DFT results

Crystal & Symmetry & Case & Functional & Remark & Result \\
\hline
Mo(110) + 0.5 ML O (3-fold hollow, 2×1) & - & one impact of a neutral 50 eV Ar atom, incident along the normal, aimed at a point 0.1 Å from the middle of the widest gap between the top atoms, on a line that passes 1.57 Å from Mo 0.1 Å below the top and 1.60 Å from Mo 0.1 Å below the top, slab at 0 K, at maximum force on the projectile & RPBE on r2SCAN geometries & not checked against measurements; one trajectory, not a mean & P.E. w.r.t. the resting slab and a non-interacting projectile 30.53 eV \\
interstitial hydrogen near the interface between amorphous La$_{2}$O$_{3}$ and the underlying amorphous SiO$_{2}$ & - & site in a-La$_{2}$O$_{3}$ at 5.3 Å from interface no. 2, bound to 1 O in the +1 state and to 3 La in the -1 state & HSE06 & one site in one model & net spin magnetic moment in charge state -1 0.00 μB; shortest bond length of the H atom, to La, charge state -1 2.618 Å; partial charge of the hydrogen atom from intrinsic atomic orbitals, charge state -1 -0.33 e \\
bare wurtzite ZnO(10-10) & - & reaction InMe2* → InMe* + Me* (further dissociation; following InMe3 → InMe2* + Me*; the grafted In is bonded to two O of the surface), 1.34 nm² cell & r2SCAN+rVV10 & - & zero-point correction to the activation barrier -0.02 eV; change in zero-point energy on reaction -0.01 eV \\
an extra Mo atom in amorphous Al3O3N & - & charge +2, mean over cells & HSE06 on r2SCAN geometries & not checked against measurements; a learned potential made the glass; a lower path may be missing & energy barrier to migrate 10 Å from the most stable site 3.44 eV \\
WF$_{6}$ adsorbed on α-cristobalite SiO$_{2}$(101) with 4.9 Si-H per nm² & - & associative (non-dissociative) adsorption at 0.61 nm⁻² & rev-vdW-DF2//r2SCAN+rVV10 & not checked against measurements & adsorption energy, negative when adsorption is favourable -0.20 eV \\
defect complex of an oxygen vacancy and an added fluorine atom near the a-Al$_{2}$O$_{3}$/a-SiO$_{2}$ heterointerface & - & within non-crystalline Al$_{2}$O$_{3}$, 1.2 Å from interface no. 2 & r2SCAN & one site in one model; shallow levels aren't counted & q for E$_{VBM}$ ≤ E$_{F}$ ≤ E$_{CBM}$ in a-Al$_{2}$O$_{3}$ 1 e \\
h-BN & - & complex of beryllium incorporated on the boron sublattice and a nitrogen vacancy, at the measured lattice, charge +2, atom: N with 2 B at 1.39 to 1.44 Å and 1 Be at 1.57 Å, 1.6 Å from the defect & HSE06 ΔSCF on r2SCAN geometries & such values missed their lab check & ΔE$_{B}$(N 1s) relative to the perfect crystal 0.21 eV \\
interstitial O in amorphous Ga-Zn-O with an Ga/Zn atomic ratio of 1/2 & - & where the defect of charge 0 is a peroxide species, first O coordinated to Ga at 1.89 Å and Zn at 1.98 Å, second to Zn at 1.96 and 1.98 Å, E$_{F}$ at the bottom of the conduction band, with respect to 1/2 O$_{2}$ & HSE06 & a learned potential made the glass; not checked against measurements, and a related check on crystals missed; one site in one model; includes a lasting rearrangement of the glass & defect formation energy E^f[X^q] for q = -2 -2.27 eV \\
rutile SnO$_{2}$ & - & bismuth incorporated on the tin sublattice, N↑ − N↓ equivalent to 1 μB at q = 0 and 0 μB at q = -1 & DD-r2SCAN & such barriers missed their lab check, and real ones can be far lower & non-radiative electron-capture barrier by Marcus theory, starting from charge state 0 0.00 eV; classical hole-capture energy barrier from the crossing of the configuration-coordinate curves, initial charge -1 1.70 eV; ΔE$_{b}$ for h⁺ capture (Marcus), initial charge state -1 1.46 eV \\
IrSi & Pnma & vanadium interstitial & r2SCAN & - & V Bader charge 1.05 e; magnetic moment on the V atom 0.73 μB; V$_{rel}$ 18.0 Å³; closest V-Si contact 2.32 Å; closest V-Ir contact 2.42 Å \\
GeO$_{2}$ on (001) germanium & - & O atom (bonded to 1 H at 0.96 Å and 1 Ge at 1.73 Å with an angle of 117°; bonded to the added H; 2.0 Å into the amorphous GeO2 from the interface) at interstitial H (charge -1; 2.6 Å into the amorphous GeO2 from the interface) in a stack & HSE06 & one small model of the interface; atoms move off their sites; the H stays a proton, with its electrons on the stack's own atoms & oxygen partial atomic charge (IAO scheme, ground state) -0.79 e \\
wurtzite AlN & P6$_{3}$mc & chromium incorporated on the aluminum sublattice, -2 charge state, S = 5/2, near-C3v symmetry & HSE06 & - & total spin population on the Al atoms 0.36 electrons; total spin population on the Cr atoms 4.22 electrons; total spin population on the N atoms 0.42 electrons \\
the aqueous cleavage of the In-O bond of In(OH)2(H2O)-OZn(OH)(H2O)2 (a cluster model of an oxide of In, Ga, Zn or Sn, such as IGZO or ITO) by HCl & - & 3 further explicit waters, etchant at 1 mol/L, its parts already together, a path on which the metal first binds the new group & ωB97M-V/SMD//B3LYP-D4 & this method missed its lab check; includes the metal's uptake of water; the metal may hold too few waters; forms with a further bridge, which can be much lower, were left out & G(reactant complex) − G(separated reactants) at 25 °C -78.3 kJ/mol; G(TS1) − G(separated reactants) for In–Cl formation at 25 °C -60.1 kJ/mol; relative free energy of the pre-cleavage intermediate carrying a new non-aqua ligand on the metal (25 °C, sum of isolated reactants set to zero) -85.4 kJ/mol; relative free energy of TS2 at 25 °C (In-O cleavage, separated reactants taken as zero) -51.1 kJ/mol; Gibbs free energy of the product complex relative to the separated reactants at 25 °C -68.9 kJ/mol \\
SiCl$_{3}$CH$_{3}$ on the Si/Ti-terminated C54 TiSi$_{2}$(131) surface (a < b < c setting) & - & - & rev-vdW-DF2 & this method missed its lab check & surface binding energy of the adsorbate, E$_{b}$ (negative if bound) -0.95 eV; reaction energy of formation from gaseous CH$_{4}$, SiH$_{4}$, HCl and H$_{2}$ -3.33 eV \\
rock salt PbSe & - & carbon incorporated on the selenium sublattice & r2SCAN+rVV10 & - & Bader charge on C for defect charge state q = -2 -1.38 e \\
baddeleyite (ZrO$_{2}$) & - & complex of nitrogen incorporated on the oxygen sublattice and strontium incorporated on the zirconium sublattice, charge +2, spin 1/2, on the O site with 3 Zr at a mean 2.09 Å, about C1 symmetry, nucleus: O with 1 N at 1.34 Å and 3 Zr at 2.29 to 2.61 Å, 1.34 Å from the atom with the most spin & r2SCAN on HSE06 geometries & - & ¹⁷O C$_{Q}$ -11.3 MHz; spin-up minus spin-down electron count in the atom's Voronoi cell 0.177 electrons \\
aqueous cleavage of the Si-Si bond of SiH(OSiH3)(SiH3)-SiH3 (a cluster model of silicon's native oxide) by HF with H3O⁺ & - & 3 extra explicit H2O, [preassociated etchant] = 1 M, direct route, no adduct & ωB97M-V/SMD//B3LYP-D4 & this method missed its lab check & gas-phase electronic contribution to ΔG‡ at 25 °C 124.0 kJ/mol; continuum solvation component of the Gibbs free energy barrier at 25 °C -74.5 kJ/mol; zero-point component ΔE$_{ZPE}$ of the Gibbs activation energy at 25 °C 16.9 kJ/mol; thermal enthalpy term in the activation free energy at 25 °C -2.9 kJ/mol; entropy term (-TΔS) of the free energy barrier at 25 °C 63.2 kJ/mol \\
HfZrO$_{4}$ & Pc & complex of carbon incorporated on the oxygen sublattice and nitrogen incorporated on the oxygen sublattice, polar orthorhombic phase, Hf and Zr in alternate (001) planes, charge 0, spin 1/2, on the O site with 2 Hf and 2 Zr at a mean 2.19 Å and the O site with 2 Hf and 2 Zr at a mean 2.19 Å, about C1 symmetry, nucleus: Hf with 6 O at 2.07 to 2.22 Å and 1 C at 2.38 Å, 2.38 Å from the atom with the most spin & PBEsol on HSE06 geometries & the isotropic part lacks core polarization & isotropic component of the ¹⁷⁷Hf hyperfine tensor 61.2 MHz; ¹⁷⁷Hf anisotropic hyperfine parameter b (A∥ = a + 2b) 5.13 MHz \\
Cr on Mo's site beside an adatom of H in free-standing monolayer 2H-MoTe2 & - & - & r2SCAN+rVV10 & the same atoms are lower as another defect; a lower bound, as the guest's own compounds aren't counted; not checked against measurements & neutral-state formation energy ΔH$_{f}$ (Mo-rich limit, Cr in equilibrium with bcc Cr and H with H$_{2}$ gas) 1.63 eV; neutral-state formation energy ΔH$_{f}$ (Te-rich limit, Cr in equilibrium with bcc Cr and H with H$_{2}$ gas) 0.97 eV \\
amorphous Si$_{2}$N$_{2}$O surface with 1.7 NH$_{2}$/nm², 3.4 OH/nm² and 3.4 NH/nm² & - & etch step (*NH)2(*O)Si(OH) + HF(g) + NH3(g) → (*NH)2(*O)SiF + H2O(g) + NH3(g) (HF replacing OH, with NH3 as the proton's relay), central Si with r(Si–O) = 1.62, 1.66 Å and r(Si–N) = 1.70, 1.73 Å before reaction, scissile bond 1.62 Å, A$_{cell}$ = 1.18 nm² & HSE06-D3(BJ)//r2SCAN+rVV10 & r2SCAN+rVV10 missed its lab check on barriers; a higher saddle may lie on the way; a proton is already shared or passed in the adsorbed state; its edge-sharing tetrahedra may be unusually reactive; one patch of a glass that a learned potential made; one site of one small amorphous model; the saddle covers only a later part of the step; the surface is metastable, as it has a lower form & forward barrier from the adsorbed state 1.51 eV; overall barrier height (greatest energy of any state above any preceding one, desorption steps included) 1.51 eV \\
Be and Ti co-doped wurtzite AlN (8.33% and 8.33% of cation sites, respectively) & - & zero stress, single Al$_{40}$Be$_{4}$Ti$_{4}$N$_{48}$ SQS, lowest-energy unconstrained switching path found, 48 f.u. reversed & HSE06 on r2SCAN+rVV10 geometries & - & calculated electronic band gap (at the transition state) 3.19 eV \\
a free-standing (0001) film of 6 cation layers cut from hexagonal (P-3m1) La2O3 & - & indexed on a 3.9 × 3.9 × 6.1 Å cell, 2×2 cell, bare, doped with 1 Sc for La per 53 Å² cell, dopants in the second cation layer & PBEsol on r2SCAN+rVV10 geometries & the same calculation in r2SCAN+rVV10 missed its lab check & ΔE$_{seg}$ from the slab center, negative if favorable -0.169 eV per Sc \\
amorphous 10:1:1 indium-gallium-zinc oxide & - & O atom (bonded to 4 In at 2.08 to 2.36 Å), quenched sample no. 5, free of defects & HSE06 on r2SCAN geometries & such values missed their lab check; a learned potential made the glass & C_Q(¹⁷O) 3.61 MHz \\
the gas-phase reaction MoOCl4 + Si(CH3)(OSiH3)3 → Mo(OSi(OSiH3)3)(CH3)Cl4 & - & second reactant: a molecular model of a methyl; surface modeled: a low-k organosilicate & transition-state theory with Eckart tunneling on PW6B95-D3(BJ)//ωB97X-D3(BJ) (ωB97X-V for some structures) & not checked against measurements; a lower saddle may exist & common logarithm of the high-pressure limiting rate coefficient in cm³ molecule⁻¹ s⁻¹ at 100 °C -43.5; common logarithm of the high-pressure limiting rate coefficient in cm³ molecule⁻¹ s⁻¹ at 200 °C -37.8; common logarithm of the high-pressure limiting rate coefficient in cm³ molecule⁻¹ s⁻¹ at 300 °C -34.0; common logarithm of the high-pressure limiting rate coefficient in cm³ molecule⁻¹ s⁻¹ at 400 °C -31.3 \\
Ruddlesden-Popper phase Ca$_{4}$Zr$_{3}$O$_{10}$ & - & (001) film at +2% biaxial strain, space group Pc, the ideal Ruddlesden-Popper cell's axes a ≤ b & PBEsol & not checked against measurements; the Ruddlesden-Popper cell can't hold tilts that may lower it; the cell is polar, so this may be a frozen ferroelectric's response & formal-charge ionic polarization 23.1 μC cm⁻² \\
Cl on N's site in a stack of amorphous HfO2 between TiN(001) electrodes & - & in the electrode's outer plane at interface 1, at a site bonded to 5 Ti, 8.6×10¹³ per cm² & HSE06 & one site in one model & Bader partial charge of Cl -0.82 e \\
amorphous In-Zn oxide (In:Zn = 2:1) & - & In atom (bonded to 5 O at 2.11 to 2.17 Å), defect-free, quenched sample 7 & r2SCAN & such values missed their lab check, which had only other elements; a learned potential made the glass & quadrupole coupling constant C_Q of ¹¹⁵In 181 MHz; EFG asymmetry parameter η 0.49 \\
non-crystalline In-Ga oxide of metal composition In:Ga = 1:2 & - & Ga atom (neighbours O at 1.81, 1.89 and 1.92 Å; H at 1.54 Å; nearest metal Ga at 2.93 Å; 1.54 Å from the defect) at an O vacancy with two H 3.5 and 4.1 Å away (charge 0; as two H on metals; the missing O was bonded to 1 In and 2 Ga; the metals nearest to the vacant site are Ga at 2.0 Å, In at 2.0 Å, Ga at 2.3 Å, In at 3.0 Å and In at 3.5 Å) & HSE06 ΔSCF on r2SCAN geometries & not checked against measurements; a learned potential made the glass & Ga 2p binding energy relative to the average for gallium in the defect-free film -0.21 eV \\
N replacing O near the interface of an amorphous HfO$_{2}$ layer on amorphous InGaZn$_{4}$O$_{7}$ & - & 0.8 Å into the amorphous InGaZn4O7 from interface 2, at a site bonded to 1 Hf + 1 In + 2 Zn, Fermi level at the VBM of amorphous InGaZn4O7, against N2 molecules and O2 molecules & HSE06 & one site in one model; includes a wider rearrangement of the stack; not converged with the cell's size; not checked against measurements & E^f (q = +4) -4.45 eV; E^f (q = +3) -1.98 eV; E^f (q = +2) 0.10 eV \\
amorphous 1:1:2 indium-gallium-zinc oxide & - & O atom (bonded to 4 Zn; 2.94 Å from the defect) at an O vacancy (charge +2; the missing O was bonded to 1 Ga and 3 Zn; nearest metals Zn at 2.1 Å, Zn at 2.3 Å, Ga at 2.9 Å, Zn at 2.9 Å and Zn at 3.4 Å) & LAK on r2SCAN geometries & such values missed their lab check; a learned potential made the glass & C_Q(¹⁷O) -1.26 MHz \\
NiSi & Pnma & potassium diffusion via vacancies, Si-substitutional, in a pair with V_Si, axes chosen so that c > a > b & r2SCAN & not checked against measurements; the host rearranges differently round the pair and the lone vacancy & solute–vacancy binding enthalpy at 0 K (positive when the pair is bound) 0.92 eV \\
antipolar orthorhombic (Pbca) HfO$_{2}$ doped with 3.12 cat.% Be, charge-compensated by oxygen vacancies on 1.56% of the O sites & - & coherent with the (001) plane of the polar phase at 0% biaxial strain, in its own most stable orientation, one SQS supercell (Hf$_{31}$BeO$_{63}$) & r2SCAN & not checked against measurements & shortest lattice parameter of the pseudocubic cell 5.014 Å; intermediate pseudocubic lattice parameter 5.045 Å; pseudocubic long-axis length 5.248 Å \\